DFT results

## supported Pt_4 cluster on bare RuO2(110), lowest-energy 3D or upright configuration
PBEsol results
remark: the slab's magnetism may be an artefact
shortest Pt-Pt distance in the cluster: 2.46 Å
shortest distance to a surface O atom: 1.98 Å
net Bader charge of the cluster: 0.76 e
Hirshfeld-partitioned net spin moment on the supported cluster: 0.8 μ_B
cluster–support adhesion energy, E_adh (gas-phase cluster fixed in the adsorbed geometry as reference, positive for binding): 7.39 eV